Simulation summary

When intact adsorbed ZrCl4 on bare (0001)-oriented cobalt surface (areal coverage of 1.19 per square nanometer) is calculated with r2SCAN on r2SCAN+rVV10 geometries, the work function with the adsorbate present is 4.73 eV. When intact adsorbed ZrCp(NMe2)3 on clean CoSi2(111) with the surface stacking sequence Si/Co/Si (areal coverage of 0.91 per square nanometer) is calculated with r2SCAN on r2SCAN+rVV10 geometries (remark: partly dissociated, with a bond stretched by over 18%), the work function with the adsorbate present is 4.23 eV.